Q: What does r2SCAN+U+rVV10 give for Cl$_8$Cu$_2$NiRb (P$\bar{3}$, trigonal)?
A: The mean atomic volume is 22.8 Å³ per atom.

Task: estimate the DFT (r2SCAN) result for Nb$_2$Si$_2$Ti (P4/mbm, tetragonal).
Answer: elastic shear modulus 134 GPa, Young's modulus of elasticity 325 GPa, Poisson coefficient 0.22, calculated density 6.20 g/cm3, bulk modulus B 191 GPa and universal anisotropy index A^U 0.06